Simulation summary

compound & space group & method & Voigt–Reuss–Hill shear modulus [GPa] & Hill Young's modulus E$_{H}$ [GPa] & elastic stiffness constant C$_{11}$ [GPa] & elastic stiffness constant C$_{12}$ [GPa] & elastic stiffness constant C$_{13}$ [GPa] & elastic stiffness constant C$_{33}$ [GPa] \\
\hline
Y$_{3}$Ru$_{2}$Zn intermetallic & P4/mmm & PET-OMAD-S (machine-learned potential) & 39.88 & 104.0 & 168.1 & 54.11 & 56.44 & 131.8 \\